DFT results

Q: What does r²SCAN give for a Ga–vacancy defect pair (Ga_Sb–V_Sb) in cubic GaSb (charge -1, atom: Sb with 4 Ga at 2.65 to 2.68 Å, 4.3 Å from the defect)?
A: The Bader charge of Sb (ground state) is -0.32 e and the change in the Bader charge of Sb (from the perfect crystal) is -0.01 e.

Task: estimate the r²SCAN result for a Sb dopant on a N site (Sb_N) in Ti2CN [I4_1/amd] (atomically ordered alloy).
Answer: Bader charge of Sb -0.72 e, magnetic moment of Sb 0 μB, relaxation volume 22.2 Å³, shortest Sb-Ti distance 2.42 Å, shortest Sb-C distance 3.05 Å and shortest Sb-N distance 3.07 Å

Task: estimate the r²SCAN result for Sb diffusion by exchange with a vacancy in NbSi2 [P6_222] (substitutional on the Si site, paired with V_Si).
Answer: Bader charge of Sb (in the lowest state) -0.40 e, magnetic moment of Sb (in the lowest state) 0 μB, relaxation volume (in the lowest state) 7.1 Å³, shortest Sb-Nb distance (in the lowest state) 2.65 Å and shortest Sb-Si distance (in the lowest state) 2.71 Å

Q: What does r²SCAN give for Sb diffusion by exchange with a vacancy in Nb [Im-3m] (substitutional on the Nb site, paired with V_Nb)?
A: The Bader charge of Sb (in the lowest state) is -1.07 e, the magnetic moment of Sb (in the lowest state) is 0 μB, the relaxation volume (in the lowest state) is -5.7 Å³ and the shortest Sb-Nb distance (in the lowest state) is 2.92 Å.